Calculated properties

- hexagonal SrNiO3 (P63/mmc): AM05 cell volume per atom 12 Å³ per atom
- Pt₂Al (#62), (100) in-plane biaxial strain of +0.5%: PET-OMat-S (machine-learned potential) cell volume per atom 15 Å³ per atom